crystal	symmetry	system	functional	remark	net moment [μB/atom]
Fe3Pt2	-	film with its surfaces parallel to the (001) planes, slab thickness ca. 9 Å, Miller indices {100} in the underlying cubic lattice, Co substitution at the outermost Fe positions	vdW-DF-cx+SOC	-	1.5
Fe3GaSi2	P6/mmm	-	HISS	-	1.1
(100)-oriented Fe4Ge2Yb surface	P42/mnm	d_slab = 10.6 Å	HSE03	-	1.5
AgCuNi2Pd2	P-1	-	MVS	-	0.3
AsMn2	F-43m	-	r2SCAN meta-GGA	-	1.4
(100)-oriented Fe2IrRh6 surface	C2/m	d_slab = 12.4 Å	r2SCAN meta-GGA	-	0.9
Co3NiCu3	Fmm2	-	r2SCAN meta-GGA	-	0.9
Ag5AlCo2	P4mm	-	DFT (PBEsol)	-	0.2
(11-20)-oriented Al3CoRhRu surface	P3m1	d_slab = 4.1 Å	r2SCAN meta-GGA	-	0.3
ZrTiMn4	-	(10-10) film, about 12 Å thick, with Co for the outermost Mn	DFT (PBEsol)	doubtful	0.1
(100)-oriented MnPt2Zr surface	I-4m2	d_slab = 5.9 Å	r2SCAN meta-GGA	-	1.0
Br4F2Rb2V	I4/mmm	-	HSE03	-	0.1